Calculated properties

[HISS] diamond cubic Si in Fd-3m, Pt on Si's site next to interstitial C, net spin 0 μB at charge 0 and 1 μB at charge -1, in a metastable form at charge -1 (remark: the same atoms are lower as another defect; the spin is unsure; such barriers missed their lab check, and real ones can be far lower): E_b (Marcus), electron capture, q = 0 = 0.60 eV, Marcus-theory energy barrier to hole capture, initial charge -1 = 2.49 eV